According to r2SCAN+rVV10, the reaction BCl3(g) → BCl2* + Cl* (dissociative adsorption; BCl2 goes to the Si rest atom and Cl to the Si adatom) at an adatom and the nearest rest atom (bare Si and bare Si) on clean Si(111)-2×2 with adatoms (1.54 nm² cell) has a ΔZPE‡ relative to the adsorbed pre-reaction complex of -0.01 eV, a zero-point energy correction to the transition-state energy relative to the separated reactants of 0.00 eV, a ZPE contribution to the adsorption energy of the intact reactant of 0.01 eV and a zero-point correction to the reaction energy (from the separated reactants to the product) of 0.04 eV.
According to r2SCAN+rVV10, the etch step (*O)3Si(CH3) + H2O(g) → (*O)2Si(CH3)(OH) + *OH (H2O breaking the Si-O back bond) on α-cristobalite SiO2(101) with 4.9 Si-CH3 per nm² (1.63 nm² cell) has a vibrational zero-point correction to ΔE‡ with respect to the pre-reaction adsorption complex of -0.04 eV, a ZPE correction to the transition-state energy relative to the separated reactants of 0.05 eV, a change in zero-point energy upon adsorption, before reaction of 0.09 eV and a ZPE(product) − ZPE(separated reactants) of 0.11 eV.
At the r2SCAN+rVV10 level, the reaction Si (second layer) + Ge (top layer) → Si (top layer) + Ge (second layer) (direct exchange between the top two layers; the two bonded atoms swap places directly, with no adatom or vacancy to help) on Ge(001)-(2×1)-H surface (2.56 nm² cell) shows a zero-point correction to the activation barrier of -0.06 eV and a zero-point correction to ΔE_rxn of 0.01 eV.